Simulation summary

When the protolytic elimination of HCl from GeCl4 + CH3SH to form GeCl3SCH3 in the gas phase is calculated with r²SCAN-D4//ωB97X-D3(BJ) (remark: the same calculation in ωB97M-V missed its lab check on activation energies), the activation enthalpy at 298 K relative to the separated reactants on the singlet surface is 73.4 kJ mol⁻¹.

When Pca2₁ ZrO2 with Al on 6.25% and Ta on 6.25% of the cation sites (coherent with the (001) plane of the polar phase at 0% biaxial strain, in its own most stable orientation, one SQS supercell (Zr28Al2Ta2O64)) is calculated with r²SCAN (remark: not checked against measurements), the minimum pseudocubic lattice parameter is 5.030 Å, the middle pseudocubic lattice parameter is 5.071 Å and the longest pseudocubic axis is 5.295 Å.

When an O atom (neighbours Ga at 1.99 Å (which has 6 O), In at 2.22 Å (4 O), In at 2.23 Å (6 O), In at 2.36 Å (4 O); 2.64 Å from the defect) at interstitial H (charge -1; as H on metal; nearest metals In at 1.8 Å, In at 2.0 Å, Ga at 2.4 Å, Ga at 3.3 Å and Ga at 3.6 Å) in amorphous ternary oxide containing indium and gallium in a mole ratio of 2 to 1 is calculated with LAK on r²SCAN geometries (remark: such values missed their lab check; a learned potential made the glass; usually not the lowest form at this charge; the sign means little, as η is near 1), the ¹⁷O C_Q is -2.64 MHz and the quadrupole asymmetry parameter η is 0.89.

When the band of the Al-N stretch of NH2 bonded to Al (mixed with the motion of the slab's own bonds; the lower in wavenumber of 2 such; 5 modes per cell) at the reacting site before the step N-H* + MoO2Cl2 → N-MoO2Cl* + HCl on AlN(10-10), with one NH2 on each top Al and one H on each top N (0.9 nm² cell) is calculated with r²SCAN+rVV10 (remark: not checked against measurements), the IR band intensity per simulation cell (electric field along the surface normal) is 0.2 km/mol.

When a bilayer of GaSe-type GaInTe2 (Te-Ga-In-Te from the bottom) on GaSe-type GaInTe2 (Te-In-Ga-Te from the bottom) in AbbA CbbC stacking (sites lettered from the bottom, anions in capitals) is calculated with r²SCAN+rVV10 (remark: not checked against measurements), the energy relative to AbbA BaaB stacking is -3.50 meV per unit cell, the interlayer spacing d (between the facing atomic planes) is 3.422 Å, the interlayer shear phonon frequency with the layers treated as rigid is 13.0 1/cm and the interlayer breathing frequency ωLB in the rigid-layer model is 18.7 1/cm.

We ran rev-vdW-DF2 on the reaction SiH3CH3* → CH3* + SiH3* on Si-terminated NiSi2(111) precovered with 9.5 Cl per nm² (1.15 nm² cell) (remark: this method missed its lab check on clean surfaces' barriers; the barrier may be too high, as the path starts above the reactants' lowest state; the surface itself rearranges; the layer rearranges into a higher form than its reference, and a lower one may exist) and found that its transition-state energy referenced to the vapor-phase reactant is 2.80 eV and its ΔETS relative to the clean surface (gas-phase reference for both) is 1.48 eV.

When an ordered monolayer of the carboxylic acid C12H22O2 (R-COOH → RCOO* + H*, R = undec-10-enyl, H* on a surface anion) on bare rutile TiO2(110) (molecular coverage 2.61 nm⁻², 1 per periodic cell) is calculated with optB88-vdW on rev-vdW-DF2 geometries (remark: not checked against measurements; sensitive to the slab's thickness), the ΔE_rxn per molecule (vs uncoated surface + gas, negative if favourable) is -2.92 eV.

When the V_Al–P complex in platinum dialuminide [Fm-3m] is calculated with r²SCAN (remark: not checked against measurements; the lowest interstitial has a host atom off its site, which may take a high barrier to reach; in the undisturbed crystal it would dissolve less, bind to vacancies much more strongly and perhaps move faster), the log10 of the vacancy concentration per host atom required to trap 50% of the P at 100 °C is -21.0, the log10 of the vacancy concentration per host atom required to trap 50% of the P at 400 °C is -11.5 and the log10 of the vacancy concentration per host atom required to trap 50% of the P at 800 °C is -7.0.

When the germanium-hafnium pair (Ge_{Al}–Hf_{Al}) in alpha-aluminum(III) oxide [R-3c] (charge +1, spin 1/2, about C3 symmetry, nucleus: Ge with 3 O at 1.83 Å, part of the defect and with the most spin) is calculated with DD-PBE0 on HSE06 geometries (remark: this charge is never the stable one), the e²qQ/h of ⁷³Ge is 16.5 MHz and the net unpaired spin inside the atomic Voronoi polyhedron is 0.408 electrons.

We ran r²SCAN+rVV10 on r²SCAN geometries on the recoil ejection of N from the surface of pristine Cu(110) after an uptake of 5.6 N atoms nm⁻² (outermost surface N, 4-fold coordinated to Cu, kicked straight out along the normal, lateral cell area 0.72 nm², 0 K) (remark: the same calculation in r2SCAN missed its lab check on differences between elements' cohesive energies) and found that its frozen-geometry removal energy E_rem of neutral N is 5.32 eV.

We ran r²SCAN+rVV10 on a Si atom (bonded to 3 H and Si) of intact adsorbed Si2H6 on distorted cubic TaN(100) without adsorbates (adsorbate coverage of 0.65 per nm²) (remark: the thin slab distorts; the surface is metastable, as it has a lower form; at best metastable, as a reacted form is lower) and found that its min. Si-H bond distance is 1.48 Å, its max. Si-H bond distance is 1.50 Å, its d(Si–Si) is 2.35 Å and its height relative to the topmost heavy atom of the surface before adsorption is 2.8 Å.

We ran rev-vdW-DF2//r²SCAN+rVV10 on the removal of one surface atom as H2O(g) on SnO2(110) (rutile), originally bare, carrying 4.7 adsorbed H per nm² (surface area of 1.29 nm² per cell) (remark: not checked against measurements; a rebuilt layer, which a real surface needn't reach; an upper bound; electrons probably enter the slab's conduction band, so it's sensitive to the cell and method; sensitive to the slab's thickness) and found that its minimum removal energy over the sites sampled, any ligands coming from the surface is 1.49 eV.